Cu6P3As (R-3m, rhombohedral)
functional: PET-OMAD-S (machine-learned potential)
volume per atom: 15.4 Å^3/atom